Within r²SCAN, tetragonal ScLiSe2 in No. 123 is found to have a mean atomic volume of 20.1 Å³/atom.

tetragonal Pd4Ca2P3 in No. 119 was studied in r²SCAN, for the best-conducting or the mean polarisation (remark: above a zero of ε1 at 2.11 eV that is too damped to count), where its lowest plasmon energy ħω_p (highest-conductivity or averaged polarization) equals 15.01 eV.